Computed values

| compound | symmetry | method | formation energy [eV per atom] |
|---|---|---|---|
| Ag2TeSe | P1 | r²SCAN+rVV10 | 0.0 |
| Ba2Ag5In3 | Ibam | r²SCAN | -0.3 |